Computed values

TiNb3Al2C2 in P3m1 (+2.4% biaxial strain in the (0001) plane) was studied in DFT-PBEsol, where its density of states within about 0.2 eV of the Fermi level equals 0.438 states/eV per atom and its mean in-plane stress, positive in tension equals 7.299 GPa.
Within r2SCAN0, GaIn₂As₃ in I4̄m2, #119 (at the lattice parameters of In₂GaP₃) is found to have a calculated band gap of 1.9 eV.